{"compound": "an O vacancy in amorphous InGaZnO4 of low density (5.24 g/cm³)", "system": "mean over sites", "method": "DD-PBE0", "remark": "a learned potential made the glass; not checked against measurements; in r2SCAN it would probably ionise first at most sites; a larger cell would probably lower r2SCAN's barrier at most sites", "lowest single-hop vacancy migration barrier, charge 0 [eV]": 1.59}